Simulation summary

We ran r2SCAN on HSE06 geometries on an yttrium–tungsten defect pair (Y_Hf–W_Hf) in monoclinic hafnium(IV) oxide (charge 0, spin 1/2, about C1 symmetry, nucleus: O with 1 W at 1.92 Å, 1 Hf at 2.10 Å and 1 Y at 2.34 Å, 1.92 Å from the atom with the most spin) (remark: in a test radical the isotropic part was over 25% off the all-electron value) and found that its isotropic ¹⁷O hyperfine coupling a is -3.16 MHz and its axial ¹⁷O hyperfine coupling b (A∥ = a + 2b) is -7.04 MHz.
When a zirconium–calcium defect pair (Zr_Al–Ca_Al) in corundum (aluminum(III) oxide) (charge +1, spin 1/2, about C1 symmetry, nucleus: O with 4 Al at 1.87 to 2.19 Å and 1 O at 2.12 Å, with the most spin) is calculated with r2SCAN on HSE06 geometries (remark: in a test radical the isotropic part was over 25% off the all-electron value), the isotropic ¹⁷O hyperfine coupling a is -78.4 MHz and the axial ¹⁷O hyperfine coupling b (A∥ = a + 2b) is -74.0 MHz.